DFT results

Calculations on amorphous (GeO2)0.731(Ga2O3)0.143(ZnO)0.126 with DFT (r2SCAN) (remark: a learned potential made the glass) yield a static dielectric constant ε0 of 8.75.